DFT results

| Formula | Symmetry | Method | Result |
|---|---|---|---|
| C₃₈H₂₄Co₂N₆O₁₀ | P1̄ | r2SCAN+rVV10 | elastic constant C24 -10.2 GPa; elastic constant C25 4.4 GPa; elastic constant C26 11.9 GPa; elastic constant C34 7.6 GPa; elastic constant C35 37.4 GPa; elastic constant C36 12.5 GPa |
| intermetallic Y₂Rh₂Al₃ | C2/m | r2SCAN | elastic constant C44 88.2 GPa; elastic constant C55 58.5 GPa; elastic constant C66 33.1 GPa; elastic constant C15 -0.3 GPa; elastic constant C25 -3.8 GPa; elastic constant C35 27.8 GPa |
| intermetallic Ga₂Al | C2/m | r2SCAN | elastic constant C46 2.4 GPa |
| Hf₂Pd₂Cu₂InAl | P4̄m2 | r2SCAN | elastic constant C11 235 GPa; elastic constant C12 85.5 GPa; elastic constant C13 138 GPa; elastic constant C33 181 GPa; elastic constant C44 75.5 GPa; elastic constant C66 21.9 GPa |